compound; case; method; remark; bond length averaged over the stretching bonds [Å]
H-terminated Si(001)-(2×1); "band of the Si-B stretch of BH2 bonded to two Si (mixed with the motion of the slab's own bonds; the lower in wavenumber of 2 such; one mode per cell) at the reacting site after the step BH3(g) + H* → BH2* + H2(g) (at a surface Si atom), 2.4 nm² cell"; rev-vdW-DF2; the product may have lower forms; 2.095
(101)-oriented alpha-cristobalite SiO2 with 4.9 Q3 Si-OH surface sites per nm²; band of the O-H stretch of OH bonded to Si (2 modes per cell) at the reacting site before the step O-H* + RuCp2 → O-Ru(C5H5)* + CpH, 1.6 nm² cell; GGA-PBEsol; -; 0.979